{"formula": "Zn2TeSe", "sg": "Cm", "case": "Se on Zn's site, site 2a at 0.24 0 0.75", "xc": "r2SCAN+rVV10 with HSE06 band edges", "unpaired electrons (charge +1)": 1, "unpaired electrons (charge 0)": 0.00, "unpaired electrons (charge -1)": 1, "unpaired electrons (charge -2)": 0.00}
{"formula": "(11-1)-oriented monoclinic Zn2Si2As3P surface", "sg": "C2", "case": "ZnAs termination above SiAs, from the bulk band edges", "xc": "HSE06", "ionization energy [eV]": 5.5}
{"formula": "(101)-oriented tetragonal copper oxide Cu2O surface", "sg": "I4_1/amd", "case": "Cu termination above Cu and O, from the bulk band edges", "xc": "r2SCAN", "ionization energy [eV]": 4.9, "experiment": "Cu2O (Pn-3m): ionisation energy = 5.15 eV (photoemission threshold)"}
{"formula": "orthorhombic lanthanum aluminum oxide La3AlO6", "sg": "Cmc2_1", "case": "iron at the aluminum position (Fe_Al), in the growth limit that most favours this defect", "xc": "r2SCAN with HSE06 band edges", "formation energy with Fermi level at valence band top (charge -3) [eV]": 14.21}